DFT results

Formula & Space group & Case & Theory & Remark & m$_{e}$* [m₀] & measured \\
\hline
ordered AlP$_{0.8}$As$_{0.2}$ & Imm2 & -3% uniaxial strain along [100] & r2SCAN & - & 0.33 & - \\
ordered In$_{0.8}$Al$_{0.2}$Sb & R3m & - & r²SCAN+D3(BJ) & - & 0.03 & - \\
ordered Hf$_{0.25}$Zr$_{0.25}$Ti$_{0.5}$O$_{2}$ & C222 & +1.6% uniaxial strain along [001], other dimensions held & PBE & doubtful & 0.76 & - \\
BIn$_{3}$P$_{4}$ & P$\bar{4}$3m & at 0.5 GPa & PBEsol & - & 0.27 & - \\
B2 thallium monochloride & - & - & r2SCAN & - & 0.25 & electron mass = 0.56 m_e (polaron mass, cyclotron resonance) \\
Ba$_{2}$O$_{6}$SnTi & Pmm2 & +1.6% uniaxial strain along [001], other dimensions held & r2SCAN & - & 0.39 & - \\
ordered Ba$_{0.5}$Sr$_{0.5}$ZrO$_{3}$ & Amm2 & - & PBEsol & - & 0.53 & - \\
O$_{6}$Si$_{2}$Sn & C222 & - & vdW-DF-cx & - & 0.78 & - \\
InMn$_{2}$NaSe$_{4}$ & I$\bar{4}$2m & - & PBE & - & 0.40 & - \\
Rb2PdF6 & Fm-3m & - & PBEsol & - & 2.43 & - \\
ordered Rb$_{0.5}$Li$_{0.5}$CdCl$_{3}$ & P4/mmm & at 3 GPa & PW91 & - & 0.25 & - \\
GaAlSb2 & Pm & - & PBEsol & - & 0.04 & - \\